compound; symmetry; system; functional; remark; electron band mass [mₑ]
AlIn2Ga9Se12; P31m; -; PBE+D3(BJ); -; 0.11
AlGaN5Sc3; #44; -; DFT-PBE; doubtful; 0.36
GeSi10Sn; #8; -; DFT-PBE; -; 0.27
Cd6Hg2SSeTe6; #160; -; PBEsol+D3(BJ); doubtful: the gap is so narrow that the bands may be inverted; 0.03
ordered In0.4Al0.6P; #44; -; DFT-PBEsol; -; 0.33
ordered AlAs0.2Sb0.8; #160; -; DFT-PBE; -; 0.12
Bi4ClO4P; #12; -; DFT-PBE; -; 0.20
PtZnO2; P4/nmm; sheet, 3 layers; LAK; doubtful: the result may have an error that comes from the set-up or the analysis; 0.20